Computed values

Task: estimate the ωB97X-D3(BJ) result for gaseous HfF4(thf) (name: tetrafluoro(tetrahydrofuran)hafnium).
Answer: zero-point energy 3.482 eV

Q: What does ωB97X-D3(BJ) give for gaseous Rh(C2H4)(CO) (name: carbonyl(ethylene)rhodium)?
A: The zero-point energy is 1.665 eV.

Task: estimate the ωB97X-D3(BJ) result for gaseous WH2Cl2⁺ (doublet, cation of: dichlorodihydridotungsten).
Answer: zero-point energy 0.445 eV, smallest harmonic wavenumber 97 cm-1 and highest harmonic frequency 2168 cm-1

Q: What does ωB97X-D3(BJ) give for gaseous RuO4 (name: ruthenium tetroxide)?
A: The zero-point energy is 0.375 eV, the smallest harmonic wavenumber is 357 cm-1 and the highest harmonic frequency is 1052 cm-1.

Q: What does ωB97X-D3(BJ) give for gaseous TiCl2Br2⁻ (doublet, anion of: dibromodichlorotitanium)?
A: The zero-point energy is 0.111 eV, the smallest harmonic wavenumber is 37 cm-1 and the highest harmonic frequency is 428 cm-1.

Q: What does ωB97X-D3(BJ) give for gaseous Nb(NEt2)2 (name: bis(diethylamido)niobium)?
A: The zero-point energy is 7.553 eV.

Q: What does ωB97X-D3(BJ) give for gaseous SiMe2(iBu) (name: isobutyldimethylsilicon)?
A: The zero-point energy is 5.349 eV.

Task: estimate the ωB97X-D3(BJ) result for gaseous TaHCl2⁻ (quartet, anion of: dichlorohydridotantalum) (remark: a ground state's spin is unsure).
Answer: zero-point energy 0.178 eV

Q: What does ωB97X-D3(BJ) give for gaseous TiCp2Me⁻ (triplet, anion of: bis(cyclopentadienyl)(methyl)titanium)?
A: The zero-point energy is 5.488 eV.

Q: What does ωB97X-D3(BJ) give for gaseous SnClI3⁻ (doublet, anion of: chlorotriiodotin)?
A: The zero-point energy is 0.064 eV, the smallest harmonic wavenumber is 7 cm-1 and the highest harmonic frequency is 324 cm-1.

Q: What does ωB97X-D3(BJ) give for gaseous AuF2 (name: gold difluoride)?
A: The zero-point energy is 0.092 eV.

Task: estimate the ωB97X-D3(BJ) result for gaseous PdO2⁺ (doublet, cation of: palladium dioxide).
Answer: zero-point energy 0.074 eV

Task: estimate the ωB97X-D3(BJ) result for gaseous (CH2SiCl2)2⁺ (doublet, cation of: 1,1,3,3-tetrachloro-1,3-disilacyclobutane).
Answer: zero-point energy 1.652 eV

Task: estimate the ωB97X-D3(BJ) result for gaseous NiCl(NH2) (name: amidochloronickel).
Answer: zero-point energy 0.700 eV, smallest harmonic wavenumber 104 cm-1 and highest harmonic frequency 3661 cm-1

Q: What does ωB97X-D3(BJ) give for gaseous YFCl2 (name: dichlorofluoroyttrium)?
A: The zero-point energy is 0.099 eV.

Q: What does ωB97X-D3(BJ) give for gaseous RuMeCl2⁺ (triplet, cation of: dichloro(methyl)ruthenium) (remark: a ground state's spin is unsure)?
A: The zero-point energy is 1.048 eV, the smallest harmonic wavenumber is 96 cm-1 and the highest harmonic frequency is 3215 cm-1.

Q: What does ωB97X-D3(BJ) give for gaseous CF3C≡CF (name: tetrafluoropropyne)?
A: The zero-point energy is 0.735 eV, the smallest harmonic wavenumber is 115 cm-1 and the highest harmonic frequency is 2498 cm-1.

Q: What does ωB97X-D3(BJ) give for gaseous TeF6⁺ (doublet, cation of: tellurium hexafluoride)?
A: The zero-point energy is 0.374 eV, the smallest harmonic wavenumber is 96 cm-1 and the highest harmonic frequency is 804 cm-1.

Task: estimate the ωB97X-D3(BJ) result for gaseous Zr(NH2)3(NMe2)⁺ (doublet, cation of: triamido(dimethylamido)zirconium).
Answer: zero-point energy 4.210 eV

Q: What does ωB97X-D3(BJ) give for gaseous Ir(OAc)3 (name: tris(acetato)iridium)?
A: The zero-point energy is 4.300 eV.

Q: What does ωB97X-D3(BJ) give for gaseous Mo(O)H (name: hydridooxomolybdenum)?
A: The zero-point energy is 0.214 eV.

Q: What does ωB97X-D3(BJ) give for gaseous WF3(OH)⁻ (doublet, anion of: trifluoro(hydroxo)tungsten)?
A: The zero-point energy is 0.503 eV, the smallest harmonic wavenumber is 110 cm-1 and the highest harmonic frequency is 3923 cm-1.

Q: What does ωB97X-D3(BJ) give for gaseous HfOCl2 (name: dichlorooxohafnium)?
A: The zero-point energy is 0.128 eV.

Q: What does ωB97X-D3(BJ) give for gaseous MgS (name: magnesium monosulfide)?
A: The zero-point energy is 0.035 eV and the harm. freq. is 569 cm-1.